First-principles data

Task: estimate the HSE06 with spin–orbit coupling result for the AlxGa1−xN (x = 0.9375)–AlxGa1−xN (x = 0.1875) heterointerface, (0001) orientation, at the in-plane lattice constant of GaN.
Answer: electron barrier from the first layer into the second -1.01 eV, theoretical first layer's gap 4.93 eV and theoretical second layer's gap 3.57 eV

Q: What does r2SCAN+rVV10 with HSE06 band edges give for P63mc AlN(0001)B on Fm-3m HfO2(111), fit 2?
A: The valence offset (film less substrate) is 0.587 eV and the conduction offset (film less substrate) is 0.799 eV.

Task: estimate the r2SCAN+rVV10 result for Fm-3m Cs2PbCl6(110) on F-43m InP(110).
Answer: work of separation 0.807 J/m², shortest distance across 2.10 Å and interface dipole 0.490 eV

Q: What does r2SCAN+rVV10 give for HoHg(110) [Pm-3m]/HfMo2(110) [Fd-3m]?
A: The work of separation is 3.46 J/m², the shortest distance across is 2.69 Å and the contact potential is -0.347 eV.